Simulation summary

We ran r2SCAN on GaSi2As [Pmn21] and found that its bulk modulus is 83 GPa.
When TaCoNi₂ [Cmcm] is calculated with r2SCAN, the bulk modulus is 224 GPa.